Computed values

At the G0W0@ωB97X-D3(BJ)//ωB97X-D3(BJ) level, gaseous Nb(SiMe3)Cl4 (name: tetrachloro(trimethylsilyl)niobium) (remark: not checked against measurements) shows an electron binding energy of occupied level 13, numbered downward from the highest with degenerate levels taken together of 14.1 eV, an electron binding energy of occupied level 14, numbered downward from the highest with degenerate levels taken together of 14.6 eV, an electron binding energy of occupied level 15, numbered downward from the highest with degenerate levels taken together of 15.0 eV, an electron binding energy of occupied level 16, numbered downward from the highest with degenerate levels taken together of 15.9 eV, an electron binding energy of occupied level 17, numbered downward from the highest with degenerate levels taken together of 22.3 eV and an electron binding energy of occupied level 18, numbered downward from the highest with degenerate levels taken together of 23.2 eV.